First-principles data

Q: What does HSE give for Sb_Sn in monoclinic AgSn2Bi [P21/m] (on 1 of 12 sublattice sites)?
A: The density of states within about 0.4 eV of the Fermi level is 0.391 states/eV per atom.